First-principles data

| crystal | space group | case | theory | result |
|---|---|---|---|---|
| CrNi2Rh | F222 | (001) biaxial strain, ε = -2.4% | MACE-MPA-0 (machine-learned potential) | average in-plane stress (tensile positive) -9.540 GPa |
| BiCa2MnO6 | C2/m | under uniaxial strain of -2.4% in the [010] direction | MACE-MPA-0 (machine-learned potential) | average volume per atom 13.0 Å3/atom |